DFT results

triclinic LiCrV(PO4)2F2 (P1) by r2SCAN+U → total magnetic moment per atom 0.27 Bohr magnetons per atom
monoclinic K2Ce2MnSe6 (C2/m) by r2SCAN+rVV10 → total magnetic moment per atom 0.45 Bohr magnetons per atom
tetragonal Pa2Co4GaP3 (P-4m2) by r²SCAN → total magnetic moment per atom 0.00 Bohr magnetons per atom
trigonal NbWFe4 (P-3m1) by r²SCAN → total magnetic moment per atom 1.61 Bohr magnetons per atom
triclinic C22H18CoN2O10 (P-1) by r2SCAN+rVV10 → total magnetic moment per atom 0.06 Bohr magnetons per atom
K2SrAcO4 (P2/m) by r²SCAN → total magnetic moment per atom 0.12 Bohr magnetons per atom
triclinic BaAg5S4 (P-1) by r2SCAN+rVV10 → total magnetic moment per atom 0.07 Bohr magnetons per atom
tetragonal Rb2TlCu2F7 (I4/mmm) by r²SCAN → total magnetic moment per atom 0.00 Bohr magnetons per atom
monoclinic MnB2S4O16 (P2_1/c) by r2SCAN+U → total magnetic moment per atom 0.00 Bohr magnetons per atom
HgNbBr6 (C2/m) by r2SCAN+rVV10 → total magnetic moment per atom 0.00 Bohr magnetons per atom
Fe2Co3Pt (P-1) by r²SCAN → total magnetic moment per atom 1.97 Bohr magnetons per atom
tetragonal MgHf3Mn2 (P4/mmm) by r²SCAN → total magnetic moment per atom 0.00 Bohr magnetons per atom
monoclinic CuCrTiS4 (P2/m) by r²SCAN → total magnetic moment per atom 0.00 Bohr magnetons per atom
monoclinic CrNi5Ir6 (C2/m) by r²SCAN → total magnetic moment per atom 0.05 Bohr magnetons per atom
K2TaBr6 (P21/c) by r2SCAN+rVV10 → total magnetic moment per atom 0.11 Bohr magnetons per atom
cubic K2CdNpO6 (Fm-3m) by r²SCAN → total magnetic moment per atom 0.10 Bohr magnetons per atom
pyrite-type MnSe2 (Pa-3) by r²SCAN → total magnetic moment per atom 0.00 Bohr magnetons per atom [measured: MnSe2 (P-3m1): saturation moment per atom 1.3 μB (monolayer, film, approximate, MBE-grown on GaSe-seeded GaAs)]
trigonal CaScPuO6 (P-31c) by r²SCAN → total magnetic moment per atom 0.11 Bohr magnetons per atom
VPd6Ga (P4/mmm) by r²SCAN → total magnetic moment per atom 0.00 Bohr magnetons per atom
trigonal TlMnInBr6 (P-31c) by r2SCAN+U+rVV10 → total magnetic moment per atom 0.00 Bohr magnetons per atom
triclinic MnSO4·5H2O (P-1) by r2SCAN+U+rVV10 → total magnetic moment per atom 0.24 Bohr magnetons per atom
tetragonal WFePd6 (P4/mmm) by r²SCAN → total magnetic moment per atom 0.00 Bohr magnetons per atom
triclinic Fe3Rh2Ir6 (P-1) by r²SCAN → total magnetic moment per atom 0.00 Bohr magnetons per atom
orthorhombic TlU2Se6 (Immm) by r2SCAN+rVV10 → total magnetic moment per atom 0.00 Bohr magnetons per atom